Computed values

AsTe (space group Fm-3m); r²SCAN; relative energy of the sphalerite-type modification 369 meV atom⁻¹
TlI (thallium iodide) (space group Fm-3m); r²SCAN; relative energy of the sphalerite-type modification 147 meV atom⁻¹